Simulation summary

Crystal	Space group	Case	Method	Remark	Result
O3-ScNaO2	-	neutral O vacancy (V_O), 28-atom cell, chemical potentials of the pure elements	BLYP	doubtful: it includes the strain energy of another functional's geometry	energy of formation 6.93 eV
SnGe	Imm2	As incorporated on the Ge sublattice (As_Ge) (site 3 of 5), sublattice concentration 1/15	r2SCAN meta-GGA	-	substitution energy 0.19 eV
Zn5S2Te3	R3m	-	PET-OMat-S+D3(BJ) (machine-learned potential)	-	formation energy per atom -0.51 eV/atom
Ge2SiN4	Cc	neutral N self-interstitial (N_i), calculated in a cell of 28 atoms	HSE06@PBE	-	calculated energy gap between occupied and unoccupied states 1.501 eV; cell spin magnetic moment 1 Bohr magnetons; maximum spin magnetic moment on a single atom 0.176 Bohr magnetons